DFT results

Formula & Space group & Case & Functional & Remark & Result \\
\hline
GaN & #186 & interstitial O at the threading screw (c-type) dislocation, b = [0001], line direction [0001], lowest-energy core found, one defect every 10.4 Å along the line & r2SCAN & this method missed its lab check in Si; the core shifts or is rebuilt, so it depends on the defects' spacing & segregation energy from the bulk (charge state 0) to the dislocation core (charge state +2), Fermi level at mid-gap, sign chosen so that positive means attraction 3.74 eV; E$_b$ to the dislocation (q = +2, E$_b$ > 0 attractive) 4.12 eV; E$_b$ to the dislocation (q = +1, E$_b$ > 0 attractive) 3.94 eV; E$_b$ to the dislocation (q = 0, E$_b$ > 0 attractive) 3.73 eV; E$_b$ to the dislocation (q = -2, E$_b$ > 0 attractive) 3.36 eV \\
monoclinic HfO2 & P21/c & Ba on Hf's site next to Ta on Hf's site, net spin 1 μB at charge 0 and 0 μB at charge -1, in a metastable form at charge -1 & HSE06 + one-dimensional multiphonon theory & one charge is never the lowest (negative U); the host also self-traps holes; from an extrapolated curve; near or past the s-wave limit, so it only shows fast capture; such values missed their lab check badly, and real capture can be far faster & hole capture cross section by direct multiphonon emission at 300 K for the defect in charge state -1 2.4e-14 cm²; hole capture cross section by direct multiphonon emission at 150 K for the defect in charge state -1 4.5e-14 cm²; hole capture cross section by direct multiphonon emission at 450 K for the defect in charge state -1 1.6e-14 cm²; hole trapping coefficient at 300 K via direct multiphonon emission, trap charge state -1 prior to capture 1.6e-07 cm³/s; activation energy of the hole capture cross section near 300 K for charge state -1 -0.02 eV \\
sinoite (Si$_2$N$_2$O) & - & Al$_{\mathrm{Si}}$-P$_{\mathrm{Si}}$ associate, charge +1, spin 1/2, about C1 symmetry, nucleus: Si with 1 O at 1.61 Å and 3 N at 1.70 to 1.77 Å, 1.77 Å from the atom with the most spin & PBEsol on HSE06 geometries & - & N↑ − N↓ in the atom's Voronoi cell -0.004 electrons \\
heavily C-doped GaAlAs$_2$ (P-4m2) with 3.12% substitution on the Ga sublattice (3.4×10²⁰ cm⁻³) & - & ordered alloy, periodic dopants in charge state q = 0, undoped lattice parameters from r2SCAN, w/o SOC & r2SCAN & not checked against measurements & computed doped-minus-undoped band gap difference using the host-like band edges 0.030 eV \\
HfZrO$_4$ & #7 & Y$_{\mathrm{Zr}}$ center, polar orthorhombic phase, Hf and Zr in alternate (001) planes, charge +1, spin 1, about C1 symmetry, nucleus: O with 2 Hf at 2.11 to 2.15 Å, 1 O at 2.34 Å and 1 Y at 2.39 Å, 2.95 Å from the atom with the most spin & HSE06 & a lower, rearranged state exists & ¹⁷O A$_{iso}$ -25.9 MHz; ¹⁷O dipolar hyperfine coupling T (A∥ = a$_{iso}$ + 2T) -48.3 MHz; electric quadrupole interaction constant eQV_zz/h of O-17 -10.4 MHz; quadrupole asymmetry parameter 0.13; N↑ − N↓ in the atom's Voronoi cell 0.619 electrons; s-projected spin magnetization within the atom's PAW sphere 0.011 electrons \\
a single Al adatom on monolayer WS2 under 1.5% of biaxial tension & - & - & transition-state theory on HSE06//r²SCAN+rVV10 with r²SCAN+rVV10's prefactor & the same calculation in r2SCAN+rVV10 missed its lab check on barriers; the program warned about an electronic state; may depend on the cell and k-mesh & per-path rate constant for hopping in the lowest-barrier direction at 25 °C 2.5e+08 s⁻¹; per-path rate constant for hopping in the lowest-barrier direction at 100 °C 1.9e+09 s⁻¹; per-path rate constant for hopping in the lowest-barrier direction at 250 °C 2e+10 s⁻¹; per-path rate constant for hopping in the lowest-barrier direction at 400 °C 7.3e+10 s⁻¹ \\
initially bare TiN(100), after 11.2 exchanges per nm² of N for 2 O & - & one impact of a neutral 25 eV Ar atom, incident along the normal, aimed at a point 0.1 Å from the highest Ti atom, on a line that passes 0.10 Å from Ti at the top and 1.69 Å from O 0.4 Å above the top, slab at 0 K, depths below the host's highest atom, negative above it & r²SCAN molecular dynamics & one trajectory, not a mean & projectile depth in the 46.7 fs snapshot -1.66 Å; projectile depth in the 63.4 fs snapshot -2.25 Å; projectile depth in the 81.5 fs snapshot -2.91 Å; projectile depth in the 98.3 fs snapshot -3.52 Å \\
Ge & #227 & (111) cleavage, bulk interplanar distance at the cut d = 2.46 Å & r²SCAN+rVV10 on r²SCAN geometries & not checked against measurements & Griffith work of fracture after relaxation in a 1×1 in-plane cell (both fracture surfaces together) 2.72 J/m2; sum of the unrelaxed surface energies of the two cleavage faces (γ$_1$ + γ$_2$) 2.74 J/m2; maximum traction under rigid separation (estimated at the r2SCAN peak-traction opening) 17.8 GPa \\
Cu & #225 & substitutional Zr-S pair (both on Cu sites), 3.15 Å pair in a 108-site cell, parent sites 3.57 Å apart, 4 host atoms common to both first shells & PBEsol on rescaled r²SCAN geometries & the same calculation in r2SCAN missed its lab check on indium's pairs in Cu and Ag & pair binding energy (positive when binding is favorable) -0.097 eV \\
cubic Sc2O3 & Ia-3 & Rh on Sc's site, on the 8a site with 6 O neighbours at a mean 2.12 Å, with the pure elements as reservoirs & r²SCAN with HSE06 band edges & not checked against measurements & defect formation energy at mid-gap 7.64 eV; favoured charge state with the Fermi energy at the middle of the band gap 0.00 e \\
the reaction RhCp(CO)2* → Rh(CO)2* + (Cp)* on Rh(211) precovered with 7.9 NH per nm² & - & 1.78 nm² cell & optB88-vdW//rev-vdW-DF2 & the same calculation in rev-vdW-DF2 missed its lab check on clean surfaces' barriers; an adsorbate's ring lies on the surface, and has nearly left its metal & barrier height from the adsorbed reactant to the transition state 0.91 eV \\
a-SiO$_2$ with 4.1 surface OH sites per nm² & - & band of the Mo-Cl stretch of Cl bonded to Mo (one mode per cell) at the reacting site before the step O-H* + (O)2MoCl3* → (O)3MoCl2* + HCl (earlier: MoCl5 binds at O-H and loses Cl as HCl, then the grafted group loses Cl as HCl to another O-H), in-plane cell area of 1.5 nm² & PBEsol & not checked against measurements; one small patch, and a learned potential made the glass; less sure, as it couples to atoms that were held & infrared intensity I$_⊥$ (per cell, field perpendicular to the surface plane) 18 km/mol \\
MgO & - & B$_{\mathrm{Mg}}$-F$_{\mathrm{O}}$ associate, charge 0, atom: B with 2 O at 1.46 to 1.47 Å and 3 Mg at 2.30 to 2.35 Å, part of the defect & HSE06 ΔSCF on r²SCAN geometries & such values missed their lab check, which had only other elements & ΔE$_B$(B 1s) relative to B_Mg (q = +1) -3.44 eV \\
Si-N cleavage reaction in silicon nitride wet etching by aqueous OH⁻ (model cluster SiF$_3$-NHSiH$_3$) & - & 2 extra explicit H2O, [etchant] = 1 M, associative pathway & r²SCAN-D4/SMD//B3LYP-D4 & this method missed its lab check & Gibbs free energy of the reactant complex relative to the separated reactants at 25 °C -5.4 kJ/mol; activation free energy ΔG‡ from the isolated reactants to TS1 at 25 °C (H transfer with formation of the Si-O bond) 15.2 kJ/mol; ΔG of the first intermediate (adduct) vs. separated reactants at 25 °C -82.7 kJ/mol; relative free energy of the second transition structure (H transfer) at 25 °C, with the sum of the isolated reactants set to zero -33.6 kJ/mol; relative free energy at 25 °C of the adduct formed as the second intermediate, with the sum of the isolated reactants set to zero -33.4 kJ/mol; Gibbs energy ΔG of the post-reactive complex relative to the reactants at infinite separation (25 °C) -106.6 kJ/mol \\
polar Pca2₁ ZrO$_2$ with cation-site fractions of 3.12% Y and 3.12% V & - & stress-free, one Zr$_{30}$YVO$_{64}$ SQS, homogeneous ferroelectric reversal, oxygen shifting across the cation planes via the Pbcm phase & LDA & the same calculation in r2SCAN+rVV10 missed its lab check; real films switch at far lower fields & forward intrinsic coercive field (maximum-slope estimate from the switching path) 13.6 MV/cm; ideal coercive field from the steepest point of the switching energy profile, backward 12.8 MV/cm \\
amorphous GaZnO_x (Ga/Zn = 1/2) & - & Zn atom (bonded to 4 O; 3.49 Å from the defect) at an O vacancy holding one H (charge +1; as H on metal; the missing O was bonded to 1 Ga and 2 Zn; nearest metals Ga at 1.7 Å, Zn at 2.0 Å, Zn at 2.1 Å, Ga at 3.0 Å and Zn at 3.4 Å) & HSE06 on r²SCAN geometries & such values missed their lab check; a learned potential made the glass & electric quadrupole interaction constant C_Q(⁶⁷Zn) 23.3 MHz \\